Simulation summary

Within HSE06, tetragonal (P42/nmc) ZrO2 doped with Sc on 6.25% of the cation sites, with compensating vacancies on 1.56% and uncompensated vacancies on 1.56% of the O sites (zero stress, one Zr30Sc2O62 special quasirandom structure (SQS)) (remark: the same calculation in r2SCAN+rVV10 missed its lab check) is found to have a mean static k value at fixed strain of 45.9, a minimum principal static dielectric constant (clamped, constant strain) of 20.1, an ε_2^S (static, ε_1^S ≤ ε_2^S ≤ ε_3^S, principal values) of 55.4 and a highest principal static relative permittivity at constant strain of 62.1.
Within r2SCAN+rVV10 with PBEsol's Born charges and ε∞, rutile-type TiO2 ((110)-oriented film under 0% biaxial strain, space group P42/mnm, axes of the ideal rutile cell with a ≤ b, single domain, 0 K, constant strain) (remark: this method missed its lab check; undoped rutile TiO2 comes out much too soft) is found to have a mean zero-frequency dielectric permittivity ε(0) of 326, a zero-frequency dielectric constant for E ⊥ film plane of 271, a static relative permittivity along the a axis of 271, a total (electronic + ionic) dielectric constant along b of 271 and a static permittivity ε_c of 436.
Within LDA, perovskite SrTiO3 with 1 In for Ti and 1 F for O in 4 formula units (lowest arrangement found, stress-free, space group P1, pseudocubic axes a ≤ b ≤ c, single domain at 0 K and fixed strain) (remark: the same calculation in r2SCAN+rVV10 missed its lab check; the cell is polar, so this may be a frozen ferroelectric's response; omits the quantum motion that keeps real SrTiO3 non-polar) is found to have a mean zero-frequency dielectric permittivity ε(0) of 72.0, a static relative permittivity along the a axis of 87.8, a total (electronic + ionic) dielectric constant along b of 68.3 and a static permittivity ε_c of 60.0.
Within r²SCAN, m-phase Hf0.5Zr0.5O2 (P21/c), Si dopant at 3.12% of cation sites, non-charge-compensated O vacancies at 1.56% of O sites (zero stress, one Zr16Hf15SiO63 special quasirandom structure (SQS)) (remark: not checked against measurements) is found to have a mean static k value at fixed strain of 18.6, an average high-frequency dielectric constant ε_∞ of 4.87, a minimum principal static dielectric constant (clamped, constant strain) of 15.4, an ε_2^S (static, ε_1^S ≤ ε_2^S ≤ ε_3^S, principal values) of 19.2 and a highest principal static relative permittivity at constant strain of 21.3.